Formula	System	Method	Remark	Core-level Hf 4f7/2 binding energy (from the vacuum level of the adsorbate-free surface, calibrated to one measured line) [eV]
hydroxylated m-HfO2(-111) slab with 2.3 singly coordinated and 2.3 bridge-bonded OH groups per nm² of surface	surface Hf atom (bonded to 6 O, and to O of the adsorbate; 1.5 Å below the adsorbate-free surface's top heavy atom) beside the adsorbed product of the step O-H* + O-MoO2Cl* → (O)2MoO2* + HCl (earlier: MoO2Cl2 binds at O-H and loses Cl as HCl), coverage 0.76 per nm²	HSE06 ΔSCF on r2SCAN+rVV10 geometries	its lab check passed, but had no case like this; its calibration, in a metal, may not carry over; the product may have lower forms; less sure for a transition metal in a compound	21.39